the intermediate in the aqueous cleavage of the Si-N bond of Si(OH)3-NHSi(OH)3 (a cluster model of silicon nitride) by two HF, 3 further explicit waters, etchant at 1 mol/L, its parts already together, associative path; at this point: adduct by ωB97M-V/SMD//B3LYP-D4 => Si-N Wiberg bond order (bond to the leaving group) 0.37, intrinsic atomic orbital charge on the central Si 1.90 e, intrinsic atomic orbital charge on the leaving N -0.98 e, Si-F Wiberg bond order (new bond) 0.53